First-principles data

r²SCAN + spin-orbit coupling predicts that mobile electrons in ZnBeTe2 in Pmn2_1, orthorhombic has a peak relaxation-time-normalized power factor at 300 K of 22 ×10¹⁰ W/(m K² s), a peak relaxation-time-normalized power factor at 600 K of 61 ×10¹⁰ W/(m K² s) and a peak relaxation-time-normalized power factor at 900 K of 110 ×10¹⁰ W/(m K² s). HSE06 + spin-orbit coupling predicts that mobile electrons in SrSnS3 in Pnma, orthorhombic has a peak relaxation-time-normalized power factor at 300 K of 9.0 ×10¹⁰ W/(m K² s), a peak relaxation-time-normalized power factor at 600 K of 21 ×10¹⁰ W/(m K² s) and a peak relaxation-time-normalized power factor at 900 K of 34 ×10¹⁰ W/(m K² s).